rev-vdW-DF2 gives the CH$_{2}$NH$_{2}$(a) → CH$_{2}$NH(a) + H(a) step on the C49-TiSi$_{2}$(021) slab terminated by Si (bulk cell with a < c < b) (remark: not checked against measurements; the surface itself rearranges) a reaction energy (each species adsorbed separately) of 0.10 eV.
optB88-vdW//r2SCAN+rVV10 predicts that the reaction Ru(EtCp)2 → C14H17Ru* + H* (by C-H scission, on the surface's metal atoms; Ru(EtCp)2 = bis(ethylcyclopentadienyl)ruthenium) at a full inhibitor layer of acetic acid (bound by AcOH → C2H3O2* + ½ H2; 5.6 per nm²), less one molecule per cell, on clean TiN (100) facet (1.78 nm² surface unit cell) (remark: not checked against measurements; its electronic state is in doubt; other bonds change too) has a reaction energy (from the separated reactants to the adsorbed products) of 0.30 eV.
RPBE//rev-vdW-DF2 predicts that *CH$_{2}$CN + *O → *CHCN + *OH on Ni(111) (remark: not checked against measurements) has a reaction energy (each species adsorbed separately) of 0.41 eV.
optB88-vdW//rev-vdW-DF2 gives *Al(CH$_{3}$)ClI → *AlClI + *CH$_{3}$ on the Al-terminated (110) facet of Al$_{3}$Ta (remark: this method puts whole depositions too far uphill) a reaction energy (each species adsorbed separately) of 0.57 eV.
r2SCAN+rVV10//rev-vdW-DF2 predicts that SiCl$_{3}$CH$_{3}$_ad → SiCl$_{2}$CH$_{3}$_ad + Cl_ad on δ-Ni$_{2}$Si (100) (Ni-terminated, axes b < a < c) (remark: not checked against measurements) has a reaction energy (each species adsorbed separately) of -1.12 eV.
ωB97M-V//r2SCAN+rVV10 gives the reaction O-AlMe(OiPr)* + O3 → O-Al(OiPr)(OOOMe)* (oxidant's insertion; following O-H* + AlMe2(OiPr) → O-AlMe(OiPr)* + CH4; the grafted Al is bonded to one O and one OH of the surface) on hydroxyl-covered α-Al$_{2}$O$_{3}$(0001) surface bearing 15.3 bridging OH groups nm⁻² (surface cell area 1.37 nm²) (remark: not checked against measurements) a reaction energy (from the separated reactants to the product) of -3.88 eV and a reaction energy (from the separated reactants to the product, at the best site found) of -3.91 eV.
RPBE//rev-vdW-DF2 gives c-[CCHCHCHCH]* → CHCHCHCHC* on Ru(10$\bar{1}$5) (remark: not checked against measurements) a reaction energy (each species adsorbed separately) of -0.06 eV.
r2SCAN+rVV10//rev-vdW-DF2 predicts that the surface reaction HCl_ad → Cl_ad + H_ad on Mo(110) in the presence of 5.3 preadsorbed C per nm² (1.12 nm² surface supercell) (remark: not checked against measurements; an adsorbed state may be short-lived; the surface itself rearranges; the layer rearranges into a lower form than its reference; the layer has a lower arrangement that the search missed) has a reaction energy (each species adsorbed separately) of -2.69 eV.
HSE06-D3(BJ)//r2SCAN+rVV10 predicts that the etch step (*Ge)2SiF2 + F(g) → (*Ge)SiF3 + *Ge• (F• breaking the Si-Ge back bond, from the Si side; once the site has reacted with 1 F2) on Si0.5Ge0.5(100)-(2×1), with one F on each dimer atom (at a site where one Si atom starts bonded to F at 1.58, F at 1.59, Ge at 2.37, Ge at 2.37 Å, 1.22 nm² cell) (remark: not checked against measurements; a structure isn't fully relaxed; its electronic state is in doubt; one random arrangement of the alloy) has a reaction energy (from the separated reactants to the product) of -3.90 eV.
optB88-vdW//rev-vdW-DF2 gives the reaction Hf(CH3NCH2)(N(CH3)2)* → Hf(N(CH3)2)* + CH3NCH2* on Hf/N-terminated HfN(100) (remark: this method puts whole depositions too far uphill; the program warned about an electronic state) a reaction energy (each species adsorbed separately) of 1.30 eV.
rev-vdW-DF2//r2SCAN+rVV10 predicts that the reaction hexyne → C6H9* + H* (by C-H scission; hexyne = 3-hexyne) on bare Pt(111) (1.07 nm² cell) (remark: not checked against measurements; its electronic state is in doubt) has a reaction energy (from the separated reactants to the adsorbed products, with the surface annealed) of -2.77 eV.
rev-vdW-DF2 predicts that the reaction Al(acac)Cl* → AlCl* + acac* on Al-terminated θ-CuAl2(001) (acac: acetylacetonate) (remark: this method puts whole depositions too far uphill; the surface itself rearranges) has a reaction energy (each species adsorbed separately) of 0.61 eV.
r2SCAN+rVV10//rev-vdW-DF2 predicts that the dissociation of MoCl$_{5}$* into MoCl$_{4}$* and Cl* on Si-terminated hexagonal MoSi$_{2}$(10$\bar{1}$1) (remark: this method puts whole depositions too far uphill; the surface itself rearranges) has a reaction energy (each species adsorbed separately) of -0.51 eV.
rev-vdW-DF2//r2SCAN+rVV10 gives the reaction Ta(NtBu)(NMe2)3 → Ta(NtBu)(NMe2)2* + NMe2* (Ta(NtBu)(NMe2)3 = (tert-butylimido)tris(dimethylamido)tantalum) on bare tungsten(110) (1.13 nm² surface unit cell) (remark: not checked against measurements) a reaction energy (from the separated reactants to the adsorbed products) of -4.29 eV.
rev-vdW-DF2 predicts that c-[C(CHC)CCHCHCH]* → CCHCHCHCCHC* on Rh(211) (remark: not checked against measurements) has a reaction energy (each species adsorbed separately) of -0.22 eV.
optB88-vdW//rev-vdW-DF2 gives CH$_{3}$NH$_{2}$_ads → CH$_{2}$NH$_{2}$_ads + H_ads on silicon-terminated NiSi$_{2}$(111) (remark: not checked against measurements) a reaction energy (each species adsorbed separately) of 0.26 eV.
RPBE//rev-vdW-DF2 gives the reaction Ti(CH3NCH2)* → Ti* + CH3NCH2* on Si-terminated TiSi(210) (axes b < c < a) (remark: this method puts whole depositions too far uphill) a reaction energy (each species adsorbed separately) of 0.93 eV.
optB88-vdW//rev-vdW-DF2 gives the reaction SiOC(CH3)(CHC(CH3)(O))* → acac* + Si* on Co/Si-terminated CoSi(100) (acac: acetylacetonate) (remark: not checked against measurements) a reaction energy (each species adsorbed separately) of 0.11 eV.
r2SCAN+rVV10//rev-vdW-DF2 gives the reaction Ru(acac)(CO)2* → Ru(CO)2* + acac* on Al-terminated RuAl(100) (acac: acetylacetonate) (remark: this method puts whole depositions too far uphill) a reaction energy (each species adsorbed separately) of 0.15 eV.
RPBE//rev-vdW-DF2 predicts that Al(Me-amd)(C$_{2}$H$_{5}$)$_{2}$* dissociation into Al(Me-amd)(C$_{2}$H$_{5}$)* and C$_{2}$H$_{5}$* on Al/Co-terminated CoAl(110) (Me-amd: N,N'-dimethylacetamidinate) (remark: this method puts whole depositions too far uphill) has a reaction energy (each species adsorbed separately) of -0.66 eV.
rev-vdW-DF2 gives the reaction CCCCC* → CCC* + C2* on Si-terminated NbSi2(10-12) (remark: not checked against measurements; the surface itself rearranges) a reaction energy (each species adsorbed separately) of -0.31 eV.
r2SCAN+rVV10 predicts that the reaction Ru(tmm)(CO)3 → Ru(tmm)(CO)2* + CO* (Ru(tmm)(CO)3 = tricarbonyl(trimethylenemethane)ruthenium) at a full inhibitor layer of iodoethane (bound by EtI → C2H5* + I*; 2.7 per nm²) on bare Cu(111) (1.48 nm² cell) (remark: not checked against measurements) has a reaction energy (from the separated reactants to the adsorbed products) of 0.00 eV.
RPBE//r2SCAN+rVV10 gives the reaction PH2* → PH* + H* (decomposition of an adsorbed fragment; the group's H moves to a surface As atom that is three or more bonds from its site, and its P atom bonds to a surface Ga atom that is two bonds from its site) at two bonded surface atoms (Ga-PH2 and As-H) on otherwise clean GaAs(110) (1.35 nm² cell) (remark: not checked against measurements) a reaction energy of 1.34 eV and a reaction energy (to the product, at the best site found) of 0.58 eV.
rev-vdW-DF2 gives SiBrI_ads → SiBr_ads + I_ads on silicon-terminated Mo$_{3}$Si(110) (remark: not checked against measurements) a reaction energy (each species adsorbed separately) of -0.14 eV.